Computed values

- triclinic Sc3InGa4N8 (#1): DFT-PBEsol average distance from Sc to its 4 nearest neighbors 2.074 Å
- hexagonal Ru7Rh3 (#187): PET-OMAD-S (machine-learned potential) elastic modulus C44 148.9 GPa, VRH Poisson's ratio 0.270
- orthorhombic MoGeSi (#31), W_Mo defect (next to 5 Ge and 4 Si), 25% W-doped: DFT (LDA) a 3.364 Å, unit-cell parameter b 6.160 Å, c 8.412 Å, average distance from the dopant site to its 9 nearest neighbors 2.617 Å, atomic volume change ΔΩ/Ω0 0.149 %
- orthorhombic LiMnVO4 (#63), N_O defect (4-fold site), 6.25% N-doped: DFT-r2SCAN (remark: not the ground state) a 5.720 Å, unit-cell parameter b 8.535 Å, c 6.300 Å, mean distance between the dopant and the closest atom 1.792 Å, atomic volume change ΔΩ/Ω0 -1.499 %
- ThCr2Si2-type BaNi2As2(100) surface, 8.3 Å thick: DFT-PBEsol (remark: doubtful: it includes the strain energy of another functional's geometry) E_surf 0.8 J/m2
- tetragonal Li4Ti2SiGeO10 (#115): MACE-MPA-0 (machine-learned potential) highest zone-center phonon frequency of the computed cell 874.5 cm-1
- SnPtTe4 (Imma), (110) surface, 11.4 Å film: DFT-r2SCAN computed bandgap 0.2 eV
- tetragonal SrCaTi2O6(100) surface (#121), 5.4 Å thick: PET-OMAD-S (machine-learned potential) E_surf 0.9 J/m2
- CdZnSe2 (R3m): DFT-r2SCAN V/N 26 Å³/atom
- monoclinic Ti3CN2(100) surface (#12), 13.5 Å thick: DFT-r2SCAN E_surf 3.5 J/m2
- trigonal Ge5SiC2 (#156): PET-OMAD-S (machine-learned potential) V/N 16 Å³/atom
- L11 NiCu(10-10) surface, 5.7 Å thick: DFT-r2SCAN E_surf 2.3 J/m2
- tetragonal Ba3ZnP2S(110) surface (#123), 13.2 Å thick: DFT-PBE ⟨dNN⟩ 2.725 Å, distance between the top and bottom atomic planes of the slab 9.995 Å, min. internuclear distance 2.215 Å
- SnGeHf2O6, isolated sheet: DFT (LDA) (remark: doubtful) ionization potential (IP) 6.1 eV
- TaMo (Pm-3m): EAM (force field) mixing energy relative to Mo and Ta in the Im-3m structure -82.66 meV/atom
- trigonal BeZnO2(11-20) surface (#156), 7.4 Å thick: MACE-MPA-0 (machine-learned potential) E_surf 0.6 J/m2
- monoclinic Co2InSb(100) surface (#4), 14.8 Å thick: DFT-PBEsol net magnetization 0.2 Bohr magnetons per atom
- 1T-tin diselenide (#164), isolated sheet, 1 layer thick: DFT (LDA) hole conductivity effective mass (directional harmonic mean) 0.327 m₀
- MgPb3I8 (P2/m), sheet, 1 layer: PBE+D3(BJ) effective mass of electrons 0.29 m₀
- trigonal Pb2SnSe3 (#164), neutral V_Pb defect, vs. pure elements, 24 atoms/cell: DFT-PBEsol formation energy 1.5 eV
- wurtzite CdTe (P63mc), (11-20) surface, 11.7 Å film: PET-OMat-S (machine-learned potential) E_surf 0.2 J/m2
- In3AlO6 (R3), neutral In-on-Al antisite, 40-atom cell, from the pure elements: DFT (LDA) (remark: doubtful) formation energy 4.1 eV
- triclinic titanium tribromide (TiBr3) (#2), isolated sheet, 2 ML: PBE+D3(BJ) vacuum work function 4.9 eV
- tetragonal Zn2TeS (#115): DFT-r2SCAN V/N 24 Å³/atom